Calculated properties

formula & space group & system & theory & electron affinity (EA) [eV] \\
\hline
(11-20) ordered PbS0.5Se0.5 surface & #166 & 4.2-Å-thick slab & r²SCAN & 3.03 \\